Relaxed structures from a DFT study of C on O's site next to Ta on Hf's site in HfO2 (Pca21); at a 3-fold site of O

They can include metastable forms, forms that only their symmetry keeps from distorting, and reference structures, such as a clean host or a free molecule. Many lattices were held, and may come from another functional. Learned potentials proposed many of the starting structures, and made any amorphous part.

A supercell with the defect (1 C, 31 Hf, 63 O and 1 Ta atoms, charge +3), relaxed in r2SCAN:
96
Lattice="10.4922 0 0 0 5.0301 10.1176 5.2461 -10.0602 0" pbc="T T T"
Hf 8.04 -6.19 0.015
Hf 10.659 -3.872 0.039
Hf 8.052 -1.195 0.01
Hf 2.787 -1.142 0.024
O 4.012 -4.812 1.231
O 6.646 -0.171 1.235
O 4.024 0.25 1.239
O 6.635 -5.199 1.256
O 11.906 -5.23 1.276
O 9.277 -4.825 1.293
O 1.395 -0.181 1.28
O 9.261 0.201 1.267
O 5.956 -7.88 1.811
O 11.205 -7.876 1.801
O 8.582 -7.157 1.844
O 13.844 -7.193 1.775
O 5.941 -2.847 1.824
O 8.568 -2.167 1.841
O 11.249 -2.858 1.883
O 3.382 -2.117 1.885
Hf 5.154 -1.075 2.387
Hf 5.079 -6.179 2.503
Hf 7.689 -3.872 2.541
Hf 13.011 -3.863 2.47
Hf 10.302 -1.177 2.513
Hf 2.434 1.229 2.481
Hf 7.717 1.197 2.514
Hf 10.351 -6.17 2.551
O 6.522 -5.309 3.787
O 11.746 -5.07 3.817
O 3.895 -4.827 3.768
O 9.082 -4.825 3.825
O 1.204 -0.21 3.805
O 6.441 -0.206 3.781
O 3.876 0.148 3.753
O 9.079 0.191 3.803
O 12.424 -7.862 4.319
O 15.049 -7.177 4.328
O 7.035 -2.831 4.328
O 9.816 -7.184 4.353
O 9.85 -2.182 4.357
O 1.969 2.058 4.404
O 12.883 -2.726 4.501
Ta 2.709 -0.775 5.037
Hf 8.054 -6.243 5.061
Hf 13.307 -6.182 5.061
Hf 5.48 -4.001 5.118
Hf 10.595 -3.895 5.138
Hf 8.055 -1.193 5.058
Hf 5.481 1.208 5.061
Hf 10.598 1.213 5.084
C 3.739 -2.522 5.16
O 6.652 -5.258 6.348
O 11.882 -5.255 6.329
O 9.264 -4.863 6.334
O 6.662 -0.202 6.305
O 3.998 0.213 6.277
O 9.278 0.163 6.333
O 14.509 -4.901 6.362
O 11.891 -0.175 6.373
O 3.338 -2.247 6.566
O 8.577 2.828 6.85
O 5.934 -2.873 6.884
O 11.212 -2.875 6.882
O 8.58 -2.2 6.851
O 5.942 2.133 6.888
O 0.684 2.155 6.898
O 3.321 2.869 6.904
Hf 10.316 -6.23 7.615
Hf 15.558 -6.228 7.633
Hf 7.689 -3.859 7.625
Hf 12.915 -3.942 7.606
Hf 10.31 -1.188 7.614
Hf 5.135 -1.149 7.586
Hf 7.718 1.161 7.595
Hf 2.43 1.232 7.666
O 11.718 -5.225 8.848
O 6.471 -0.209 8.843
O 3.853 0.178 8.811
O 6.458 -5.222 8.874
O 14.322 -4.859 8.869
O 9.09 -4.835 8.854
O 11.702 -0.183 8.874
O 9.09 0.195 8.871
O 12.406 -2.84 9.338
O 4.503 -2.195 9.296
O 7.159 -2.859 9.425
O 9.769 -2.156 9.401
O 7.167 2.159 9.4
O 4.541 2.88 9.437
O 9.796 2.856 9.442
O 1.93 2.168 9.461
Hf 5.396 -3.856 10.109
Hf 10.668 -3.819 10.085
Hf 13.28 -1.168 10.095
Hf 5.428 1.183 10.104

A supercell with the defect (1 C, 31 Hf, 63 O and 1 Ta atoms, charge +3), relaxed in HSE06:
96
Lattice="10.4922 0 0 0 5.0301 10.1176 5.2461 -10.0602 0" pbc="T T T"
Hf 8.038 -6.193 0.022
Hf 10.657 -3.868 0.047
Hf 8.052 -1.2 0.017
Hf 2.785 -1.145 0.033
O 4.02 -4.82 1.236
O 6.654 -0.164 1.24
O 4.037 0.24 1.239
O 6.646 -5.188 1.261
O 11.917 -5.221 1.278
O 9.287 -4.835 1.298
O 1.406 -0.169 1.285
O 9.271 0.191 1.271
O 5.965 -7.869 1.8
O 11.215 -7.866 1.787
O 8.592 -7.169 1.831
O 13.854 -7.204 1.76
O 5.952 -2.832 1.809
O 8.581 -2.179 1.829
O 11.261 -2.846 1.873
O 3.396 -2.127 1.87
Hf 5.159 -1.07 2.387
Hf 5.079 -6.183 2.512
Hf 7.689 -3.868 2.549
Hf 13.015 -3.863 2.472
Hf 10.304 -1.181 2.522
Hf 2.433 1.234 2.487
Hf 7.719 1.202 2.52
Hf 10.351 -6.174 2.556
O 6.51 -5.297 3.792
O 11.734 -5.054 3.817
O 3.885 -4.838 3.771
O 9.069 -4.838 3.829
O 1.2 -0.209 3.818
O 6.43 -0.191 3.783
O 3.862 0.14 3.753
O 9.07 0.18 3.807
O 12.414 -7.847 4.304
O 9.806 -7.193 4.342
O 15.039 -7.19 4.317
O 7.027 -2.821 4.316
O 9.841 -2.196 4.345
O 1.956 2.07 4.388
O 12.915 -2.713 4.491
Ta 2.716 -0.778 5.043
Hf 8.049 -6.247 5.067
Hf 13.308 -6.184 5.069
Hf 5.48 -3.994 5.128
Hf 10.58 -3.901 5.147
Hf 8.054 -1.196 5.066
Hf 5.482 1.215 5.068
Hf 10.6 1.215 5.092
C 3.735 -2.521 5.161
O 11.888 -5.246 6.33
O 9.268 -4.876 6.339
O 6.675 -0.19 6.309
O 4.015 0.199 6.274
O 9.29 0.152 6.336
O 6.659 -5.244 6.352
O 14.515 -4.907 6.364
O 11.907 -0.162 6.379
O 3.334 -2.256 6.55
O 8.586 -2.211 6.839
O 8.585 2.818 6.837
O 5.94 -2.861 6.875
O 11.213 -2.867 6.867
O 5.952 2.145 6.876
O 0.691 2.168 6.886
O 3.329 2.854 6.891
Hf 10.311 -6.236 7.623
Hf 15.556 -6.23 7.639
Hf 7.685 -3.854 7.635
Hf 12.908 -3.94 7.611
Hf 10.31 -1.192 7.62
Hf 5.136 -1.149 7.592
Hf 7.719 1.166 7.601
Hf 2.428 1.237 7.675
O 11.702 -5.211 8.849
O 6.457 -0.197 8.846
O 3.839 0.167 8.813
O 6.442 -5.211 8.879
O 14.306 -4.869 8.871
O 9.074 -4.847 8.857
O 11.687 -0.171 8.879
O 9.076 0.184 8.874
O 12.393 -2.828 9.324
O 4.493 -2.204 9.282
O 7.147 -2.847 9.415
O 9.756 -2.168 9.387
O 1.917 2.181 9.45
O 7.156 2.171 9.388
O 9.783 2.844 9.429
O 4.528 2.867 9.423
Hf 5.392 -3.85 10.115
Hf 10.666 -3.813 10.091
Hf 13.279 -1.172 10.098
Hf 5.428 1.189 10.113

A supercell with the defect (1 C, 31 Hf, 63 O and 1 Ta atoms, charge +3), relaxed in PBEsol:
96
Lattice="10.4922 0 0 0 5.0301 10.1176 5.2461 -10.0602 0" pbc="T T T"
Hf 8.041 -6.189 0.014
Hf 10.66 -3.873 0.038
Hf 8.053 -1.196 0.008
Hf 2.789 -1.141 0.023
O 4.011 -4.811 1.235
O 6.645 -0.172 1.239
O 4.023 0.251 1.244
O 6.633 -5.199 1.259
O 11.906 -5.233 1.281
O 9.276 -4.824 1.298
O 1.393 -0.181 1.285
O 9.259 0.203 1.271
O 5.957 -7.879 1.808
O 11.205 -7.878 1.799
O 8.584 -7.156 1.843
O 13.845 -7.192 1.772
O 5.942 -2.847 1.82
O 8.569 -2.167 1.837
O 11.25 -2.859 1.879
O 3.384 -2.116 1.877
Hf 5.154 -1.075 2.39
Hf 5.077 -6.177 2.501
Hf 7.687 -3.873 2.538
Hf 13.012 -3.862 2.466
Hf 10.302 -1.177 2.51
Hf 2.433 1.228 2.481
Hf 7.715 1.196 2.512
Hf 10.351 -6.17 2.55
O 6.524 -5.312 3.789
O 11.747 -5.067 3.822
O 3.895 -4.824 3.772
O 9.081 -4.824 3.83
O 1.203 -0.212 3.81
O 6.446 -0.207 3.786
O 3.883 0.155 3.757
O 9.081 0.193 3.807
O 12.423 -7.861 4.315
O 15.049 -7.174 4.326
O 7.038 -2.833 4.324
O 9.816 -7.181 4.353
O 9.85 -2.181 4.354
O 1.97 2.053 4.404
O 12.901 -2.721 4.49
Ta 2.712 -0.77 5.038
Hf 8.054 -6.243 5.059
Hf 13.308 -6.178 5.058
Hf 5.483 -3.998 5.115
Hf 10.589 -3.898 5.139
Hf 8.059 -1.192 5.055
Hf 5.483 1.207 5.058
Hf 10.599 1.212 5.082
C 3.74 -2.531 5.158
O 11.877 -5.258 6.333
O 9.259 -4.862 6.339
O 6.665 -0.202 6.309
O 4.001 0.215 6.284
O 9.278 0.163 6.338
O 6.648 -5.259 6.354
O 14.503 -4.893 6.366
O 11.89 -0.175 6.379
O 3.334 -2.247 6.551
O 8.581 -2.2 6.848
O 8.578 2.831 6.845
O 5.934 -2.871 6.879
O 11.212 -2.877 6.879
O 5.943 2.131 6.886
O 0.683 2.155 6.895
O 3.321 2.87 6.902
Hf 10.314 -6.231 7.613
Hf 15.555 -6.225 7.63
Hf 7.685 -3.859 7.624
Hf 12.911 -3.946 7.605
Hf 10.309 -1.188 7.613
Hf 5.136 -1.145 7.582
Hf 7.719 1.161 7.592
Hf 2.428 1.233 7.664
O 6.471 -0.209 8.846
O 3.854 0.178 8.816
O 6.457 -5.222 8.879
O 11.718 -5.227 8.853
O 14.322 -4.857 8.874
O 9.091 -4.833 8.858
O 11.703 -0.184 8.879
O 9.091 0.197 8.876
O 12.403 -2.84 9.334
O 4.5 -2.195 9.288
O 7.156 -2.859 9.423
O 9.767 -2.155 9.399
O 7.167 2.157 9.397
O 4.539 2.881 9.433
O 9.794 2.856 9.438
O 1.929 2.167 9.459
Hf 5.396 -3.855 10.107
Hf 10.668 -3.821 10.084
Hf 13.281 -1.168 10.092
Hf 5.428 1.183 10.1

A supercell with the defect (1 C, 31 Hf, 63 O and 1 Ta atoms, charge +3), relaxed in RPBE:
96
Lattice="10.4922 0 0 0 5.0301 10.1176 5.2461 -10.0602 0" pbc="T T T"
Hf 8.042 -6.188 0.008
Hf 10.662 -3.876 0.028
Hf 2.791 -1.139 0.014
O 6.62 -5.215 1.248
O 3.999 -4.802 1.222
O 6.633 -0.187 1.229
O 4.009 0.262 1.239
O 11.892 -5.247 1.272
O 9.262 -4.81 1.287
O 1.38 -0.197 1.272
O 9.246 0.217 1.259
O 5.941 -7.898 1.828
O 11.188 -7.894 1.821
O 13.828 -7.177 1.795
O 8.567 -7.138 1.869
O 5.913 -2.875 1.853
O 11.228 -2.878 1.899
O 3.359 -2.097 1.902
O 8.546 -2.147 1.859
Hf 5.147 -1.085 2.391
Hf 5.078 -6.177 2.493
Hf 10.35 -6.167 2.545
Hf 7.687 -3.875 2.53
Hf 13.008 -3.861 2.46
Hf 10.299 -1.176 2.498
Hf 2.434 1.224 2.473
Hf 7.713 1.192 2.506
O 6.538 -5.324 3.778
O 11.763 -5.084 3.814
O 3.906 -4.81 3.76
O 9.096 -4.805 3.82
O 1.211 -0.218 3.789
O 6.454 -0.227 3.783
O 3.899 0.163 3.753
O 9.093 0.206 3.796
O 12.441 -7.882 4.338
O 15.068 -7.155 4.349
O 7.046 -2.84 4.339
O 9.837 -7.162 4.376
O 9.866 -2.16 4.373
O 1.992 2.034 4.429
O 12.877 -2.733 4.504
Hf 8.059 -1.189 5.046
Ta 2.709 -0.767 5.026
Hf 8.057 -6.239 5.052
Hf 13.306 -6.177 5.05
Hf 5.478 -3.997 5.101
Hf 10.603 -3.889 5.125
Hf 5.482 1.204 5.053
Hf 10.599 1.211 5.074
C 3.744 -2.52 5.15
O 6.638 -5.272 6.34
O 11.87 -5.267 6.324
O 9.253 -4.842 6.327
O 6.65 -0.215 6.299
O 3.984 0.233 6.279
O 9.264 0.179 6.328
O 14.496 -4.886 6.354
O 11.876 -0.194 6.366
O 3.34 -2.232 6.563
O 5.924 -2.887 6.894
O 11.207 -2.886 6.896
O 8.568 -2.182 6.866
O 5.926 2.114 6.91
O 11.161 2.134 6.917
O 8.56 2.85 6.871
O 3.305 2.893 6.926
Hf 10.318 -6.225 7.606
Hf 15.559 -6.225 7.621
Hf 7.69 -3.862 7.612
Hf 12.919 -3.944 7.597
Hf 10.308 -1.186 7.607
Hf 5.136 -1.147 7.575
Hf 7.719 1.159 7.587
Hf 2.432 1.229 7.655
O 11.738 -5.243 8.844
O 9.11 -4.817 8.848
O 6.488 -0.226 8.838
O 3.87 0.191 8.807
O 6.477 -5.238 8.866
O 14.341 -4.843 8.862
O 11.721 -0.199 8.866
O 9.107 0.21 8.865
O 4.514 -2.181 9.307
O 7.176 -2.877 9.443
O 12.422 -2.857 9.352
O 9.787 -2.138 9.421
O 7.186 2.137 9.424
O 1.952 2.146 9.483
O 4.561 2.902 9.458
O 9.816 2.876 9.462
Hf 5.4 -3.859 10.099
Hf 10.67 -3.826 10.079
Hf 13.282 -1.166 10.089
Hf 5.427 1.179 10.092
Hf 8.054 3.838 10.116
